Crystal & System & Method & Remark & Result \\
\hline
Mo diffusion along the Σ9 (114)[1-10] symmetric tilt grain boundary in bcc W & - & RPBE & the same calculation in r2SCAN missed its lab check & E(substitutional Mo) − E(most stable Mo state there) 0.00 eV; relative energy of the substitutional Mo–vacancy pair on W sites, referenced to the most stable Mo state there 2.01 eV; excess energy of interstitial or interstitialcy Mo over the most favorable Mo state there 1.68 eV \\
Mo diffusion along the coincidence interface of Rh(111) with Al-terminated α-Al2O3(0001) & matched at 3:1 surface cells, rotated by 30°, Al2O3 strained by -2.2% and -2.2% & r²SCAN & this method missed its lab check; an idealized interface; the cell's two interfaces act on each other across the thin layer & E(substitutional Mo) − E(most stable Mo state there) 0.00 eV; relative energy of the substitutional Mo–vacancy pair on Rh sites, referenced to the most stable Mo state there 0.78 eV \\